Simulation summary

## NbMo3N4 (space group P-3m1, trigonal)
DFT (PBEsol) results
remark: doubtful: it includes the strain energy of another functional's geometry
ΔE relative to the P-6m2 ordered structure (12% unlike pairs): -1.527 meV/atom